Simulation summary

## ordered Hf0.5Ti0.5Se2 (P2/m)
PET-OMAD-S (machine-learned potential) results
remark: doubtful: it includes the strain energy of another functional's geometry
energy of mixing from HfSe2 and TiSe2 in the P-3m1 structure: 17.89 meV/atom

## ordered Hf0.75Ti0.25Se2 (P-3m1)
optPBE-vdW results
energy of mixing from HfSe2 and TiSe2 in the P-3m1 structure: 10.93 meV/atom